Computed values

the Y2HfN3 (11-20) surface in P-3m1, trigonal (10.0 Å thick film) was studied in GGA-PBEsol, where its surface energy σ equals 2.56 J/m^2. InGaAl6Sb8 in Cm, monoclinic was studied in PET-OMAD-S (machine-learned potential), where its volume per atom equals 29.6 A^3/atom. Within PBEsol+DMFT, La2MnIr3 in R-3m, rhombohedral is found to have a largest paramagnetic-state d-shell local moment at long times of 3.389 Bohr magnetons and a largest instantaneous d-shell magnetic moment of 3.599 Bohr magnetons. Within HSEsol, the AuSn (001) surface in Pnma, orthorhombic (5.6 Å thick film) is found to have a calculated band gap of 0.00 eV. Experiment gives bulk AuSn (B8_1, P63/mmc) a band gap of 0 eV (a metal, no gap). Fe2P-type Pd2Si was studied in TPSS, where its N(E) within ~0.4 eV of EF equals 0.228 states/eV per atom. BaCuO6I in P312, trigonal was studied in HSE, where its calculated E_gap (HOMO-LUMO) equals 2.596 eV and its maximum site-projected spin moment equals 1.086 Bohr magnetons. Rb2MgCdF6 in Fm-3m, cubic was studied in r²SCAN, where its ΔHf equals -3.14 eV per atom. A ruthenium-on-iridium substitution (Ru_Ir) in BaIrNiSi2 in I-4m2, tetragonal (1 out of 5) was studied in GGA-PBEsol, where its N(E) within ~0.4 eV of EF equals 0.531 states/eV per atom. the VCrFeSi (110) surface in F-43m, cubic (6.0 Å thick film) was studied in rMS-RPBEl (remark: doubtful), where its work function equals 4.51 eV. Within r²SCAN, MgTi5Ni6 in C2/m is found to have a lattice parameter a of 7.408 Å, a lattice constant b of 12.65 Å and a lattice constant c of 4.223 Å. the HfPtPd2 (100) surface in I4/mmm, tetragonal (9.9 Å thick film) was studied in PET-OMat-S (machine-learned potential), where its surface energy σ equals 1.88 J/m^2. A nanosheet of AgBrCl in Cm, monoclinic (4L) was studied in mBEEF (remark: doubtful), where its work function equals 6.72 eV.